Calculated properties

ωB97X-D3(BJ) predicts that gaseous Ti(tBu)Cl3⁻ (doublet, anion of: (tert-butyl)trichlorotitanium) has a least positive Hirshfeld spin population of any chlorine atom of 0.02 and a maximum Hirshfeld atomic spin population for Cl of 0.03.
ωB97X-D3(BJ) gives gaseous RuOCl4⁻ (doublet, anion of: tetrachlorooxoruthenium) a least positive Hirshfeld spin population of any chlorine atom of -0.01 and a maximum Hirshfeld atomic spin population for Cl of 0.03.
ωB97X-D3(BJ) predicts that gaseous VEtCl3 (name: trichloro(ethyl)vanadium) has a least positive Hirshfeld spin population of any chlorine atom of 0.00 and a maximum Hirshfeld atomic spin population for Cl of 0.03.
ωB97X-D3(BJ) gives gaseous WFCl5⁻ (doublet, anion of: pentachlorofluorotungsten) a least positive Hirshfeld spin population of any chlorine atom of -0.01 and a maximum Hirshfeld atomic spin population for Cl of 0.06.
ωB97X-D3(BJ) gives gaseous Ge(CH2Ph)Cl3⁻ (doublet, anion of: (benzyl)trichlorogermane) a least positive Hirshfeld spin population of any chlorine atom of 0.07 and a maximum Hirshfeld atomic spin population for Cl of 0.20.
ωB97X-D3(BJ) gives gaseous Si(allyl)Cl3⁺ (doublet, cation of: (allyl)trichlorosilane) a least positive Hirshfeld spin population of any chlorine atom of 0.02 and a maximum Hirshfeld atomic spin population for Cl of 0.03.
ωB97X-D3(BJ) predicts that gaseous RuFCl3⁻ (quartet, anion of: trichlorofluororuthenium) has a least positive Hirshfeld spin population of any chlorine atom of 0.13 and a maximum Hirshfeld atomic spin population for Cl of 0.14.
ωB97X-D3(BJ) gives gaseous WEtCl5⁻ (doublet, anion of: pentachloro(ethyl)tungsten) a least positive Hirshfeld spin population of any chlorine atom of 0.02 and a maximum Hirshfeld atomic spin population for Cl of 0.07.
ωB97X-D3(BJ) gives gaseous SnHCl3⁻ (doublet, anion of: trichlorohydridotin) a least positive Hirshfeld spin population of any chlorine atom of 0.15 and a maximum Hirshfeld atomic spin population for Cl of 0.17.
ωB97X-D3(BJ) gives gaseous MoF2Cl3⁻ (triplet, anion of: trichlorodifluoromolybdenum) a least positive Hirshfeld spin population of any chlorine atom of 0.06 and a maximum Hirshfeld atomic spin population for Cl of 0.10.
ωB97X-D3(BJ) predicts that gaseous TiMeCl2⁻ (triplet, anion of: dichloro(methyl)titanium) has a least positive Hirshfeld spin population of any chlorine atom of 0.02 and a maximum Hirshfeld atomic spin population for Cl of 0.05.
ωB97X-D3(BJ) gives gaseous NbEtCl4⁻ (doublet, anion of: tetrachloro(ethyl)niobium) a least positive Hirshfeld spin population of any chlorine atom of 0.00 and a maximum Hirshfeld atomic spin population for Cl of 0.06.
ωB97X-D3(BJ) predicts that gaseous Ta(NtBu)Cl3⁺ (doublet, cation of: (tert-butylimido)trichlorotantalum) has a least positive Hirshfeld spin population of any chlorine atom of 0.03 and a maximum Hirshfeld atomic spin population for Cl of 0.06.
ωB97X-D3(BJ) predicts that gaseous V(iPr)Cl3 (name: trichloro(isopropyl)vanadium) has a least positive Hirshfeld spin population of any chlorine atom of 0.01 and a maximum Hirshfeld atomic spin population for Cl of 0.03.
ωB97X-D3(BJ) gives gaseous CHCl3⁺ (doublet, cation of: trichloromethane) a least positive Hirshfeld spin population of any chlorine atom of -0.01 and a maximum Hirshfeld atomic spin population for Cl of 0.49.